LDA predicts that Hf2TiPt9 (P-3m1) (-1.5% biaxial strain in the (0001) plane) has a density of states within about 0.4 eV of the Fermi level of 0.474 states/eV per atom.